Computed values

V2Te [P4/nmm] by RPA@r²SCAN => E_form -0.20 eV atom⁻¹
tetragonal AlYSn2 [No. 139] by PET-OMat-S (machine-learned potential) => E_form -0.41 eV atom⁻¹
trigonal TiHfPtSe6 [No. 149] by LDA => E_form -0.89 eV atom⁻¹
triclinic CaCl4 [No. 2] by r2SCAN => E_form -1.64 eV atom⁻¹
tetragonal Cs2AgTlCl5F [No. 107] by LDA (remark: doubtful: it includes the strain energy of another functional's geometry) => E_form -1.56 eV atom⁻¹
cubic Ti6Al2O [No. 225] by PBEsol => E_form -0.89 eV atom⁻¹
monoclinic Cs2RbIr3S6 [No. 8] by r²SCAN+SOC (remark: doubtful: it includes the strain energy of another functional's geometry) => E_form -0.83 eV atom⁻¹
monoclinic W2SeSTe2 [No. 6] by optB88-vdW => E_form -0.32 eV atom⁻¹
Ba4SrO5 [I4/m] by HSE06 (remark: doubtful: it includes the strain energy of another functional's geometry) => E_form -2.58 eV atom⁻¹
AgIrCu [P4/nmm] by HSE06 (remark: doubtful: it includes the strain energy of another functional's geometry) => E_form 0.33 eV atom⁻¹
trigonal RaSr2Se3 [No. 164] by r²SCAN+D3(BJ)-ATM => E_form -2.34 eV atom⁻¹
tetragonal MgHgS2 [No. 122] by PET-OMat-S (machine-learned potential) => E_form -0.77 eV atom⁻¹
trigonal K2BaO2 [No. 164] by r2SCAN => E_form -1.80 eV atom⁻¹
La3SnO [Pm-3m] by PBEsol => E_form -1.63 eV atom⁻¹
cubic PtNi7 [No. 225] by PET-OMat-S (machine-learned potential) => E_form -0.03 eV atom⁻¹
SnSi2 [I41/amd] by HSE06 (remark: doubtful: it includes the strain energy of another functional's geometry) => E_form 0.15 eV atom⁻¹
tetragonal Co5Al4Si [No. 123] by MACE-MPA-0 (machine-learned potential) => E_form -0.60 eV atom⁻¹
monoclinic VSb4 [No. 15] by LDA (remark: doubtful: it includes the strain energy of another functional's geometry) => E_form 0.08 eV atom⁻¹
rhombohedral Ge2Sb2Se5 [No. 160] by LDA (remark: doubtful: it includes the strain energy of another functional's geometry) => E_form -0.18 eV atom⁻¹
MgZnSn [P63/mmc] by r2SCAN => E_form 0.00 eV atom⁻¹
cubic Ti2NbGa [No. 225] by r2SCAN => E_form -0.29 eV atom⁻¹
MgAuCu2 [I4/mmm] by PBEsol => E_form -0.22 eV atom⁻¹
tetragonal Ba3Li2Zn [No. 123] by PBEsol => E_form -0.03 eV atom⁻¹
WPtS3Se [Cm] by r²SCAN+rVV10 => E_form -0.39 eV atom⁻¹
ScInS2 [R3m] by PET-OMat-S (machine-learned potential) => E_form -1.31 eV atom⁻¹
orthorhombic AcAg2BS4 [No. 23] by TPSS (remark: doubtful: it includes the strain energy of another functional's geometry) => E_form -0.86 eV atom⁻¹
monoclinic AgTlSe2O8 [No. 12] by MS2 (remark: doubtful: it includes the strain energy of another functional's geometry) => E_form -0.64 eV atom⁻¹
trigonal HfTa2C3 [No. 164] by MACE-MPA-0 (machine-learned potential) => E_form -0.55 eV atom⁻¹
orthorhombic K3BiSe4 [No. 65] by rev-vdW-DF2 (remark: doubtful: it includes the strain energy of another functional's geometry) => E_form -0.70 eV atom⁻¹
hexagonal ZrV2C [No. 194] by PBEsol => E_form -0.28 eV atom⁻¹
rhombohedral RbYSeTe [No. 160] by r2SCAN => E_form -1.85 eV atom⁻¹
NaSnI3 [Cmc21] by LDA => E_form -1.08 eV atom⁻¹